Computed values

| compound | space group | functional | result |
|---|---|---|---|
| Cd₄TeSe₃ | P4̄3m, no. 215 | HSE06, with r2SCAN's spin-orbit correction | calculated absorber band gap in the cell 1.24 eV |
| Ca₂SrO₃ | P3̄m1, no. 164 | HSE | calculated bandgap 5.00 eV |